Computed values

compound; symmetry; functional; ab-plane electron-phonon resistivity at room temperature [uOhm cm]; ρ_ph(300 K) along c [uOhm cm]; electron-phonon coupling strength λ; electron MFP at room temperature [nm]
Zr6PtSi2; P-62m; r2SCAN; 136.4; 41.64; 0.573; 2.451